DFT results

## electron-impact cracking of MnOBr₂ gas to MnBr₂⁺ + O + 2e⁻
CCSD(T)//ωB97X-D3(BJ) results
remark: not checked against measurements; some of this molecule's thresholds have a large triples correction; spin-contaminated
thermochemical threshold energy at 0 K: 12.81 eV

## Ca and Ge co-doped wurtzite AlN (16.7% and 16.7% of cation sites, respectively), unstressed, disorder represented by a single Al₃₂Ca₈Ge₈N₄₈ quasirandom cell
r2SCAN+rVV10 results
mean Born effective charge of Al (perpendicular to c): 2.59 e
mean Born effective charge of Al (along c): 2.69 e
mean Born effective charge of Ca (perpendicular to c): 2.17 e
mean Born effective charge of Ca (along c): 2.22 e
mean Born effective charge of Ge (perpendicular to c): 3.05 e
mean Born effective charge of Ge (along c): 3.15 e

## elementary step CH₃CHC* + * → CH₂CHC* + H* on NiSi₂(111) with Si termination
optB88-vdW//rev-vdW-DF2 results
remark: not checked against measurements
reaction energy (each species adsorbed separately): 0.07 eV

## zinc-blende CdS in F-43m, interstitial Zn
DD-RSH-CAM results
distance from the Zn atom to its nearest neighbour, S (charge +2): 2.39 Å

## non-polar orthorhombic (Pbcn) HfO2 with Ti on 6.25% of the cation sites, clamped to the polar phase's (111) plane at +3% biaxial strain, in its own lowest orientation, one quasi-random Hf30Ti2O64 cell
r2SCAN+rVV10 results
mean Bader charge of Ti: 2.38 e
mean Bader charge of Hf: 2.74 e
mean Bader charge of O: -1.36 e

## amorphous multicomponent oxide with In, Ga and Zn cations in a mole ratio of 2:3:1, O atom (neighbours Ga at 1.86 Å (which has 4 O), Ga at 1.91 Å (3 O), In at 2.13 Å (5 O); 2.87 Å from the defect) at an O vacancy (charge +1; the missing O was bonded to 2 Ga and 1 Zn; nearest metals Ga at 1.8 Å, Zn at 2.0 Å, In at 2.5 Å, Ga at 3.0 Å and Zn at 3.2 Å)
DFT (r2SCAN) results
remark: a learned potential made the glass; it may ionize in a larger cell; this form is never the stable one in HSE06
net s spin on the atom (in its PAW sphere): 0.011 electrons
net p spin on the atom (in its PAW sphere): 0.043 electrons

## amorphous multicomponent oxide with In, Ga and Zn cations in a mole ratio of 2:1:1, O atom (bonded to 2 Ga and 2 Zn; 2.92 Å from the defect) at an O vacancy holding one H (charge -1; as H on metal; the missing O was bonded to 2 Ga and 1 Zn; nearest metals Ga at 1.7 Å, Ga at 1.9 Å, Zn at 2.4 Å, Ga at 2.6 Å and Ga at 3.7 Å)
DFT (r2SCAN) results
remark: such values missed their lab check; a learned potential made the glass; the structure isn't a minimum in HSE06; metals trap two of the electrons, and in HSE06 such forms are almost never as stable as charge +1
quadrupole coupling C_Q of ¹⁷O: -3.47 MHz
field-gradient asymmetry η: 0.63

## pair of neutral Te and Os atoms in vacuum, lowest-energy electronic solution found, vs. two non-interacting atoms
scalar-relativistic r2SCAN results
remark: not checked against measurements
interaction energy (0.9 Å apart): 491.8 eV
interaction energy (1 Å apart): 312.2 eV
interaction energy (1.1 Å apart): 200.8 eV

## substrate-free HfO₂ film with a thickness of 8 cation layers, cut parallel to the (011) plane of the polar Pca21 crystal, c-axis polarization, 3 NH₃ added to each side of the slab, in-plane cell area 37 Å²
r2SCAN+rVV10 results
remark: not checked against measurements
effective coordination number in cation layer 1 (counted from the polarization's positive face): 6.3
effective coordination number in cation layer 2 (counted from the polarization's positive face): 6.9
effective coordination number in cation layer 3 (counted from the polarization's positive face): 6.4
effective coordination number in cation layer 4 (counted from the polarization's positive face): 6.5
effective coordination number in cation layer 5 (counted from the polarization's positive face): 6.4
effective coordination number in cation layer 6 (counted from the polarization's positive face): 6.6

## β-Si₃N₄, Mn_Si, charge -2, spin 5/2, about Cs symmetry, nucleus: Mn with 4 N at 1.97 to 1.99 Å, part of the defect and with the most spin
PBEsol on HSE06 geometries results
remark: transition-metal guests' couplings missed their lab check; the orbital term is left out, and may be large
isotropic ⁵⁵Mn hyperfine coupling a: -90.1 MHz
axial ⁵⁵Mn hyperfine coupling b (A∥ = a + 2b): -1.82 MHz

## methylated silica glass (SiCOH) with three Si atoms for every two methyl groups (simulation cell Si₂₇C₁₈O₄₅H₅₄), reaction Si-O + H2 → Si-H + H-O of one molecule with one Si-O bond, one representative site, d(Si–O) = 1.64 Å, ∠Si–O–Si = 138°, attacked Si bound to 3 O + 1 C, leaving O to 2 Si
rev-vdW-DF2 on r2SCAN+rVV10 geometries results
remark: barely checked against measurements; the glass is a bond-switching model; probably about 0.2 eV too low, to judge by coupled cluster on molecules
transition-state energy (relative to the free gas and the empty glass): 2.63 eV
activation barrier (from the molecule's lowest state beside the bond): 2.70 eV

## asymmetric 46.4° grain boundary (12 -11 5)/(16 -3 -5) (Σ29) in bcc W
DFT (r2SCAN) results
radius of the largest interstitial hole, to the nearest nucleus: 2.29 Å

## amorphous InGaZnO4 with 6.9 OH per nm², Mo(CO)6 adsorbed, 1.16 nm² cell
rev-vdW-DF2//r2SCAN+rVV10 results
remark: not checked against measurements; one patch of a glass that a learned potential made; the slab has a lower form
molecular adsorption energy (negative if bound): -0.62 eV

## diffusion of the Sc vacancy in bulk L12 Al3Sc
DFT-PBEsol results
remark: not checked against measurements
migration barrier: 3.52 eV

## pristine Ru(0001), ordered monolayer of the alkyne C20H38 (R-C≡CH → RCC* + ½ H2, R = octadecyl), surface density 3.97 molecules per nm², 1 in each cell
r2SCAN+rVV10 on rev-vdW-DF2 geometries results
remark: not checked against measurements
reaction energy per molecule (from the uncoated surface and the gas, negative if favourable): -4.31 eV
work function of the uncoated surface: 5.16 eV

## elementary step SiBrCl* + * → SiBr* + Cl* on Mo₃Si(110) with Si termination
harmonic transition-state theory on optB88-vdW//rev-vdW-DF2 results
remark: the same calculation in rev-vdW-DF2 missed its lab check on barriers
log10 of the forward rate constant in s⁻¹ (200 °C): 8.1
log10 of the forward rate constant in s⁻¹ (300 °C): 8.9
log10 of the forward rate constant in s⁻¹ (400 °C): 9.5
log10 of the backward rate constant in s⁻¹ (300 °C, per site at unit coverages): 9.7

## an isolated pair of neutral Zr and Cs atoms, lowest electronic state found, head-on collision, by centre-of-mass energy
scalar-relativistic Hartree-Fock results
remark: not checked against measurements
distance of closest approach (at 1000 eV): 0.712 Å
distance of closest approach (at 3000 eV): 0.507 Å

## bare RuAl(110) surface, Cl atom (bonded to Al and 2 Ru of the surface; one of 2 alike) of reacted SnCl4 (split into Cl2Sn (on Ru) and 2 × Cl (on Al and Ru)), surface coverage 1.00 nm⁻²
r2SCAN ΔSCF on r2SCAN+rVV10 geometries results
remark: not checked against measurements; other products may be lower
core-level Cl 2p3/2 binding-energy shift (relative to Cl bonded to Sn in gaseous SnCl4, after adding the adsorbate-free surface's work function): -2.68 eV
initial-state part of the Cl 2p3/2 shift (relative to Cl bonded to Sn in gaseous SnCl4, after adding the adsorbate-free surface's work function): 0.17 eV
final-state (screening) part of the Cl 2p3/2 shift (relative to Cl bonded to Sn in gaseous SnCl4, after adding the adsorbate-free surface's work function): -2.85 eV

## added Ni atom in a-Si₃N₄, charge state q = +1, arithmetic mean over cells
DFT (r2SCAN) results
remark: a learned potential made the glass; the guest binds to a flaw of the glass in some cells
Bader charge of Ni (at the start of migration): 0.61 e
net spin moment (at the start of migration): 1 μB
distance from Ni to its nearest atom (at the start of migration): 1.96 Å
strain energy of the glass (at the start of migration): 0.85 eV

## As(OH)₂⁺ → As(OH)⁺ + OH (gas phase)
ωB97M-V//ωB97X-D3(BJ) results
remark: not checked against measurements
dissociation energy at 0 K: 4.40 eV

## charge-compensated La/Al co-doped polar orthorhombic HfO₂ (Pca2_1) with La on 6.25% and Al on 6.25% of cation sites and vacancies on 3.12% of O sites, fully relaxed at zero stress, one Hf₂₈La₂Al₂O₆₂ special quasirandom structure, uniform switching path that exchanges the polar and spacer layers
DFT-PBEsol results
remark: the same calculation in r2SCAN+rVV10 missed its lab check; the polar phase is strongly distorted; includes an atom's hop to another site; real films switch at far lower fields
intrinsic coercive field from the path's steepest slope (forward): 8.0 MV/cm
intrinsic coercive field from the path's steepest slope (backward): 7.6 MV/cm

## amorphous multicomponent oxide with In, Ga and Zn cations in a mole ratio of 2:2:1, Ga atom (neighbours O at 1.82, 1.83, 1.86 and 1.91 Å; nearest metal Zn at 3.00 Å), defect-free, melt-quenched sample 8
DFT (r2SCAN) results
remark: not checked against measurements; a learned potential made the glass
initial-state Ga 1s binding-energy shift (relative to its element's mean in the defect-free film): 0.10 eV

## reaction Ti(N(CH3)2)4* → Ti(N(CH3)2)3* + N(CH3)2* on Si-terminated C54-TiSi2(111)
rev-vdW-DF2 results
remark: this method missed its lab check
activation barrier from the adsorbed reactant: 0.31 eV
energy of the transition state relative to the gas-phase reactant: -1.55 eV

## amorphous SiO2 with 4.1 OH per nm², reaction O-H* + MoF6 → O-MoF5* + HF at a full inhibitor layer of trimethoxy(propyl)silane (bound by Si(nPr)(OMe)3 + H* → SiC5H13O2* + CH4O; 2.8 per nm²), 1.45 nm² cell
r2SCAN+rVV10 results
remark: one patch of a glass that a learned potential made; the slab has a lower form
Bader charge of the reacting O atom at the transition state: -1.41 e
Bader charge of the reacting H atom at the transition state: 0.70 e
Bader charge of the reacting Mo atom at the transition state: 3.14 e
Bader charge of the reacting F atom at the transition state: -0.70 e

## the reactant complex of the gas-phase abstraction Pt(MeCp)(CH3)3 + Cl → Pt(cyclo[C(CH2)CHCHCHCH])(CH3)3 + HCl, doublet
ωB97M-V//ωB97X-D3(BJ) results
remark: not checked against measurements
enthalpy at 298 K relative to the separated reactants: -117.7 kJ/mol

## amorphous In-Ga-Zn oxide (In:Ga:Zn = 4:1:1), O atom (of a hydroxyl; neighbours In at 2.19 Å (which has 6 O), In at 2.20 Å (6 O); H at 0.983 Å; 0.98 Å from the defect) at interstitial H (charge +1; as a hydroxyl; nearest metals In at 2.4 Å, In at 2.8 Å, In at 2.8 Å, In at 2.9 Å and Ga at 3.0 Å), 1 eV broadening, energy scale calibrated to ZnO's measured peak
r2SCAN with a full core hole results
remark: such values missed their lab check; a learned potential made the glass
onset of the O K-edge absorption (where the cross-section reaches 0.25 Mb): 532.83 eV
centroid of the O K-edge absorption (over 528 to 548 eV): 539.09 eV
peak energy of the O K-edge absorption (1st of 3 peaks): 534.5 eV
peak energy of the O K-edge absorption (2nd of 3 peaks): 536.1 eV
peak energy of the O K-edge absorption (3rd of 3 peaks): 539.0 eV

## NHN(ads) → N₂(ads) + H(ads) on ε-TaN(101̄1) (N termination)
harmonic transition-state theory on r2SCAN+rVV10//rev-vdW-DF2 results
remark: the same calculation in rev-vdW-DF2 missed its lab check on barriers
log10 of the forward rate constant in s⁻¹ (200 °C): -0.8
log10 of the forward rate constant in s⁻¹ (300 °C): 1.6
log10 of the forward rate constant in s⁻¹ (400 °C): 3.3
log10 of the backward rate constant in s⁻¹ (300 °C, per site at unit coverages): -2.4

## RuSi in Pm3̄m, cubic, Hᵢ migration
r2SCAN+rVV10 on rescaled r2SCAN geometries results
remark: not checked against measurements
migration barrier for diffusion in three dimensions (without zero-point energy): 0.17 eV
migration barrier for diffusion in three dimensions (with zero-point energy from r2SCAN): 0.11 eV

## an isolated pair of neutral Mg and Ca atoms, lowest electronic state found, relative to the separate atoms
scalar-relativistic r2SCAN results
remark: not checked against measurements
interaction energy (0.9 Å apart): 103.4 eV
interaction energy (1 Å apart): 73.61 eV
interaction energy (1.1 Å apart): 51.54 eV
interaction energy (1.2 Å apart): 35.62 eV
interaction energy (1.3 Å apart): 24.68 eV
interaction energy (1.4 Å apart): 17.44 eV

## Si(nPr)Cl3 adsorbed on hydroxylated anatase TiO2(001), with 4.7 terminal OH per nm², 0.78 intact molecules per nm²
rev-vdW-DF2//r2SCAN+rVV10 results
remark: not checked against measurements; the real surface's reconstruction is left out
adsorption energy (negative if bound): -0.51 eV

## Si in Fd3̄m, cubic, Ni interstitial at the 30° Shockley partial dislocation, Burgers vector 1/6⟨112⟩, line along ⟨110⟩, glide plane (111), core structure: glide set, with its core atoms paired along the line, one defect per 15.4 Å of line
HSE06 on r2SCAN geometries results
remark: the same calculation in r2SCAN missed its lab check
binding energy to the dislocation (positive if they attract, Fermi level 0.16 eV above the valence band): 0.61 eV
binding energy to the dislocation (positive if they attract, Fermi level 1.11 eV above the valence band): 0.61 eV

## AlB2-type TaB₂ in P6/mmm, hexagonal
PBEsol + Boltzmann transport results
remark: the same calculation in r2SCAN missed its lab check
phonon-limited resistivity at 373 K (along a): 12.6 μΩ cm
phonon-limited resistivity at 373 K (along c): 12.2 μΩ cm
phonon-limited resistivity at 373 K (averaged over directions): 12.5 μΩ cm